{"formula": "ZrTeS4", "case": "Se replacing S (Se_S) (next to 2 Te and 1 Zr) in a sheet, substituted fraction x = 1/48", "xc": "HSE12s", "remark": "doubtful: the cells may differ in a second way, such as a distortion that only some of them made, so their differences needn't come from the stated change", "theoretical width of the largest electronic gap close to E_F [eV]": 1.879, "theoretical gap between the highest occupied and lowest unoccupied levels [eV]": 1.879}
{"formula": "ordered Ge0.125Si0.875", "sg": "P1", "xc": "HSE06", "theoretical width of the largest electronic gap close to E_F [eV]": 1.133, "theoretical gap between the highest occupied and lowest unoccupied levels [eV]": 1.133}
{"formula": "InGaAsSb", "sg": "P2221", "case": "neutral As vacancy (V_As), 32 atoms per supercell", "xc": "HSE06", "theoretical width of the largest electronic gap close to E_F [eV]": 0.828, "theoretical gap between the highest occupied and lowest unoccupied levels [eV]": 0.000}
{"formula": "ordered HfS1.75Se0.25", "case": "neutral Hf vacancy (V_Hf) (site 2 of 4) in a sheet, 36 atoms per supercell", "xc": "r²SCAN", "remark": "doubtful: the moment doesn't fit the electron count, so bands are partly filled on this k-mesh", "theoretical width of the largest electronic gap close to E_F [eV]": 1.402, "theoretical gap between the highest occupied and lowest unoccupied levels [eV]": 0.000}
{"formula": "Mg3Zn4Se7", "sg": "R3m", "case": "S replacing Se (S_Se) (site 7 of 7), substituted fraction x = 1/21", "xc": "HSE06", "theoretical width of the largest electronic gap close to E_F [eV]": 2.559, "theoretical gap between the highest occupied and lowest unoccupied levels [eV]": 2.559}
{"formula": "Ga2Al5N7", "sg": "Imm2", "xc": "HSE12s", "theoretical width of the largest electronic gap close to E_F [eV]": 4.491, "theoretical gap between the highest occupied and lowest unoccupied levels [eV]": 4.491}
{"formula": "Hg4SSe2Te", "sg": "I-42m", "case": "neutral S vacancy (V_S), 32 atoms per supercell", "xc": "HSE06", "theoretical width of the largest electronic gap close to E_F [eV]": 0.673, "theoretical gap between the highest occupied and lowest unoccupied levels [eV]": 0.673}
{"formula": "TiVMo2O10", "sg": "P4", "case": "W replacing Mo (W_Mo), substituted fraction x = 1/4", "xc": "SCAN", "theoretical width of the largest electronic gap close to E_F [eV]": 1.194, "theoretical gap between the highest occupied and lowest unoccupied levels [eV]": 1.074}